First-principles data

Crystal & Symmetry & System & Method & Remark & Result \\
\hline
Pt2PbSn & P-6m2 & - & PBEsol & - & energy of formation -0.4 eV per atom \\
Ba17Hf18N36 & P4mm & interstitial H & r²SCAN & - & binding energy of one added H atom 2.00 eV; volume that one added H atom takes up -1.2 Å³ \\
RbKHf$_{6}$Ti$_{9}$C$_{12}$O$_{6}$ & P$\bar{6}$c2 & - & r²SCAN & - & density 7.22 g/cm³; energy above competing phases 38 meV/atom; cohesive energy 7.08 eV/atom; states at Fermi level 0.09 per eV per atom \\
BiInHf$_{2}$O$_{8}$ (bismuth indium hafnium oxide) & P2 & - & r²SCAN & - & bulk modulus 154 GPa \\
CuGaGeSiP$_{4}$ & Pc & - & SCAN & - & density 3.96 g/cm³ \\
Ba3Sc2Cu6Pb2O5 & Pmm2 & - & r²SCAN & - & surface energy of the lowest termination of the easiest face 0.45 J/m²; work function of the lowest termination of the easiest face 1.50 eV \\
Be4AlSi2C4N & P3m1 & - & HSE06 with spin-orbit coupling & - & excess of the least direct gap over the band gap by HSE06 with spin-orbit coupling 1.78 eV; narrowing of HSE06's band gap by spin-orbit coupling 0.00 eV \\
KVO$_{3}$ (potassium vanadium oxide) & Pbcm & - & r²SCAN & - & hole self-trapping energy 0.68 eV; depth of the self-trapped hole's level 1.68 eV \\
In3SeS2 & Cmcm & - & HSE06 & - & calculated band gap 1.5 eV \\
La2SbN & C2/c & - & HSE06 & - & calculated least direct gap 0.90 eV; calculated band gap with spin-orbit coupling 0.80 eV \\
ScSbO$_{2}$ & R$\bar{3}$m & - & r²SCAN & - & shear modulus 50 GPa; Young's modulus 134 GPa \\
Ta$_{2}$V$_{4}$O$_{15}$ (tantalum vanadium oxide) & P4/n & - & r²SCAN & - & shear modulus 45 GPa; Young's modulus 102 GPa \\
CuVO$_{3}$ (copper vanadium oxide) & Pna2$_{1}$ & - & r2SCAN+U & - & calculated band gap 0.9 eV \\
AlTaO$_{4}$ (aluminum tantalum oxide) & P2/c & - & a fit to the RPA's screening (on r2SCAN's bands) & - & inverse range of the screening 1.47 Å⁻¹ \\
K$_{10}$Na$_{8}$Ge$_{16}$O (1 $\bar{1}$ 0) & P1 & - & r²SCAN & - & surface energy 0.3 J/m² \\
Ni$_{16}$Pt$_{16}$Ge$_{6}$Si$_{24}$BAs (0 0 1) & P1 & - & r²SCAN & on the Ge3B side of (001), with the saddle 0.26 eV below the gas & barrier to splitting gaseous H2O in r2SCAN 0.00 eV \\